* Ti(NH3)Br3 on the mixed nitrogen/titanium-terminated TiN (100) surface: rev-vdW-DF2 largest N-H bond length inside the adsorbate 1.04 Å
* Mo(NH3)(PF3) adsorbed on Mo/N-terminated β-Mo2N(001): rev-vdW-DF2 (remark: some starts fell apart, so it may be short-lived) largest N-H bond length inside the adsorbate 1.03 Å